DFT results

compound  functional  a [Å]  unit-cell parameter c [Å]  expt.
Ti2GeC MAX phase  r²SCAN  3.084  12.911  a = 3.07, c = 12.93 Å (MAX phase)